{"formula": "trigonal YInN₂", "sg": "P3̄m1", "case": "at 4 GPa", "xc": "HSE06@PBE", "theoretical smallest direct gap [eV]": 2.111}
{"formula": "Hf2Zr2CN3", "sg": "Imm2", "case": "+1% biaxial strain in the (010) plane", "xc": "PET-OMAD-S (machine-learned potential)", "energy relative to the unstrained cell [meV/atom]": 4.149, "mean in-plane stress, positive in tension [GPa]": 5.505}
{"formula": "trigonal RhCo₂", "sg": "P3̄m1", "xc": "DFT-PBEsol", "magnetic moment [μB/atom]": 1.3}
{"formula": "tetragonal TiRu", "sg": "P4/nmm", "xc": "PBE+SOC", "density of states within about 0.2 eV of the Fermi level [states/eV per atom]": 0.846, "mean Fermi velocity [10⁵ m/s]": 3.261}